Q: What does DFT-PBEsol give for the (10-10) face of As2 Ba3 Bi1 Na3 in P-62m (14.2 Å film)?
A: The ionization energy is 2.2 eV.

Task: estimate the HISS result for Cd1 S1 Se2 Zn2 in I-4m2.
Answer: computed band gap 2.6 eV

Q: What does BLYP give for Al3 Cu4 in R3m?
A: The density of states within about 0.2 eV of the Fermi level is 0.222 states/eV per atom.

Q: What does DFT-PBEsol give for a molybdenum-for-tantalum substitution in Ge2 Si2 Ta1 Ti3 in Pmm2 (1 in 4)?
A: The density of states within about 0.4 eV of the Fermi level is 0.590 states/eV per atom.

Task: estimate the DFT-r2SCAN result for the (1 1 0) face of ordered Ta0.5Nb0.5W in Fm-3m (11.3 Å film).
Answer: work function 4.8 eV

Task: estimate the DFT (LDA) result for the (1 0 0) face of Br1 Cl5 Cs2 Ge1 in I4mm (7.3 Å film).
Answer: ionization energy 6.8 eV

Task: estimate the DFT-PBEsol result for the (1 0 0) face of Cu1 Ti1 Zr1 in I4mm (9.2 Å film).
Answer: work function 3.7 eV

Q: What does r²SCAN+SOC give for a manganese-for-platinum substitution in pyrite platinum dinitride (25% Mn)?
A: The net spin moment of the cell is 3.001 μB, the largest spin moment on one atom is 3.248 μB and the largest orbital moment on one atom, in size is 0.003 μB.

Q: What does DFT-r2SCAN give for the (110) surface of VCr2Mn3 in P4/mmm (9.9 Å film)?
A: The mean distance to the nearest neighbour is 2.358 Å, the distance between the film's outermost nuclei is 8.213 Å and the shortest distance between two atoms is 2.245 Å.

Q: What does TM give for ordered Zr0.5Ti0.5Sb in P21?
A: The density of states within about 0.4 eV of the Fermi level is 0.556 states/eV per atom.

Task: estimate the DFT-PBEsol result for gadolinium nickelate (GdNiO3) in R-3c.
Answer: bulk modulus 202 GPa

Task: estimate the DFT-r2SCAN result for Mg1 Rh4 Ti1 Zn2 in P4/mmm.
Answer: density of states within about 0.4 eV of the Fermi level 0.391 states/eV per atom

Task: estimate the mBEEF result for the (010) surface of HfTiNiSi3 in Amm2 (7.4 Å film) (remark: doubtful: it includes the strain energy of another functional's geometry).
Answer: surface energy 1.6 J/m²

Task: estimate the vdW-DF3-opt2 result for the (1 0 0) face of Ir3 Zn1 in I4/mmm (7.6 Å film) (remark: doubtful: it includes the strain energy of another functional's geometry).
Answer: surface energy 2.8 J/m²

Q: What does DFT-HSE06 give for As2 Cd1 Cu1 P2 Sr4 in Cm (remark: doubtful: it includes the strain energy of another functional's geometry)?
A: The formation energy is -1.0 eV per atom.

Q: What does DFT-HSE06 give for the (100) surface of Ca2Pd6Sb in C2/m (4.7 Å film)?
A: The computed band gap is 0.0 eV.

Q: What does r²SCAN+D3(BJ)-ATM+SOC give for a neutral tungsten-on-titanium antisite (6-fold site) in C3 Ti2 W2 in R3m (28-atom cell)?
A: The density of states within about 0.4 eV of the Fermi level is 0.373 states/eV per atom.

Q: What does PET-MAD-S 1.6 (machine-learned potential) give for Be substituting for Au in L12 AuCu3 in Pm-3m (1 in 8)?
A: The substitution energy is 0.4 eV.

Q: What does DFT-r2SCAN give for the (1 0 0) face of Ca2 Ga1 Pd2 in C2/c (14.3 Å film)?
A: The mean distance to the nearest neighbour is 2.695 Å, the distance between the film's outermost nuclei is 12.74 Å and the shortest distance between two atoms is 2.483 Å.

Q: What does DFT-r2SCAN give for a sodium-for-barium substitution (site 3 of 3) in hexagonal perovskite Ba5Nb4O15 (1 in 5)?
A: The substitution energy is 5.6 eV.

Task: estimate the mTASK result for Ca3 N1 Zn1 in Pm-3m.
Answer: density of states within about 0.4 eV of the Fermi level 0.400 states/eV per atom

Q: What does MACE-MPA-0 (machine-learned potential) give for K3 Nb1 O2 S2 in Fmm2?
A: The formation energy is -1.8 eV per atom.

Task: estimate the DFT-HSE06 result for the (10-10) face of Ag1 In1 Pd2 Sc4 in R-3m (4.1 Å film).
Answer: computed band gap 0.0 eV

Q: What does DFT-PBEsol give for Ta2Nb3Ge in Cmmm?
A: The volume is 17 Å³ per atom.